{"compound": "free pair of neutral zirconium and platinum atoms", "system": "lowest-lying state found, central collision (b = 0), energy in the centre-of-mass frame", "method": "scalar-relativistic LDA", "remark": "not checked against measurements; lacks spin-orbit coupling, which matters here", "minimum approach distance at an energy of 1 eV [Å]": 1.683, "minimum approach distance at an energy of 3 eV [Å]": 1.645, "minimum approach distance at an energy of 10 eV [Å]": 1.547, "minimum approach distance at an energy of 30 eV [Å]": 1.393, "minimum approach distance at an energy of 100 eV [Å]": 1.169}
{"compound": "free pair of neutral titanium and molybdenum atoms", "system": "lowest-lying state found, central collision (b = 0), energy in the centre-of-mass frame", "method": "scalar-relativistic MP2", "remark": "not checked against measurements; far from CCSD(T), as second order isn't enough", "minimum approach distance at an energy of 1 eV [Å]": 1.456, "minimum approach distance at an energy of 3 eV [Å]": 1.424, "minimum approach distance at an energy of 10 eV [Å]": 1.341, "minimum approach distance at an energy of 30 eV [Å]": 1.205}
{"compound": "an isolated pair of neutral Li and Ir atoms", "system": "lowest electronic state found, head-on collision, by centre-of-mass energy", "method": "scalar-relativistic Hartree-Fock", "remark": "not checked against measurements", "minimum approach distance at an energy of 300 eV [Å]": 0.537, "minimum approach distance at an energy of 1000 eV [Å]": 0.3534, "minimum approach distance at an energy of 3000 eV [Å]": 0.2214}
{"compound": "free pair of neutral strontium and xenon atoms", "system": "lowest-lying state found, central collision (b = 0), energy in the centre-of-mass frame", "method": "scalar-relativistic LDA", "remark": "not checked against measurements", "minimum approach distance at an energy of 1000 eV [Å]": 0.703, "minimum approach distance at an energy of 3000 eV [Å]": 0.4955}